First-principles data

- KNaCaH4 (P4/nmm, No. 129): DFT-r2SCAN atomic volume 17.8 Å³ per atom
- SrCaSiS4 (Pnma): DFT-r2SCAN atomic volume 26.5 Å³ per atom